Calculated properties

V3N2 (R-3c) | r²SCAN | ρ: 6.18 g cm⁻³ | energy above the convex hull of competing phases: 47 meV atom⁻¹ | cohesive energy per atom: 5.87 eV per atom | electronic density of states at the Fermi level N(EF): 0.70 per eV per atom
HfTa3PbB4 (Immm) | r²SCAN | ρ: 13.16 g cm⁻³ | energy above the convex hull of competing phases: 48 meV atom⁻¹ | cohesive energy per atom: 7.17 eV per atom | electronic density of states at the Fermi level N(EF): 0.22 per eV per atom